compound	symmetry	system	method	remark	result
(001)-oriented polar orthorhombic ZrO2 (space group Pca2_1) between short-circuited (110)-oriented tungsten electrodes	-	8 cation planes thick, bcc W strained to fit the film, abrupt single-domain model, polarization counted from cubic fluorite	RPBE on r2SCAN+rVV10 geometries	not checked against measurements	out-of-plane electric field in the film (negative if it opposes the polarization) 0.7 MV/cm
aqueous cleavage of the In-O bond of In(OH)2(H2O)-OSn(OH)3 (a cluster model of an oxide of In, Ga, Zn or Sn, such as IGZO or ITO) by HF2⁻	-	3 further explicit waters, etchant at 1 mol/L, a path on which the metal first binds the new group	ωB97M-V/SMD//B3LYP-D4	this method missed its lab check; includes the metal's uptake of water; the metal may hold too few waters; forms with a further bridge, which can be much lower, were left out	electronic energy of the product complex relative to the separated reactants -169.8 kJ/mol
TiBr4 adsorbed on H-terminated Si(100)-(2×1) with one H per dimer atom	-	coverage 0.85 per nm², intact	r2SCAN+rVV10	-	shortest nonbonded distance from adsorbate Ti to surface H 2.95 Å; largest change in Br-Ti bond length on adsorption 0.007 Å
ditantalum boride (Ta2B)	I4/mcm, no. 140	r2SCAN structure	PBEsol + Boltzmann transport with a constant mean free path	the same calculation in r2SCAN missed its lab check; the lattice has imaginary phonons at 295 K in one or more functionals; so anisotropic that a polycrystal's value can lie far from the mean	ordinary weak-field Hall coefficient at 295 K (negative if electron-like) (field along a) -1.60 ×10⁻¹⁰ m³/C; ordinary weak-field Hall coefficient at 295 K (negative if electron-like) (field along c) -0.132 ×10⁻¹⁰ m³/C; ordinary weak-field Hall coefficient at 295 K (negative if electron-like) (averaged over directions) -1.11 ×10⁻¹⁰ m³/C